Calculated properties

According to a mean-field microkinetic model on r2SCAN+rVV10//rev-vdW-DF2 (worse than guessing on published processes), thermal ALD of TiSi2 on Si/Ti-terminated C54-TiSi2(131) (axes a < b < c) from Ti(CH3CH(CH3)O)4, then SiH3N(CH3)2 (doses: 10 Pa for 2 s then 100 Pa for 10 s, with 5 s purges) (remark: this model missed its lab check; growth from the precursor alone may be false; the model has no sink for the precursor's carbon, so any that stays limits growth; saturation is unsure, as dense layers rebuild the surface; no growth of TiSi2, with solid SiC favoured; that may be false, as this functional puts deposition too far uphill; not yet steady) has a net Si deposition per ALD cycle at 300 °C of 0.00 atoms/nm² and a net Ti deposition per ALD cycle at 300 °C of 0.00 atoms/nm².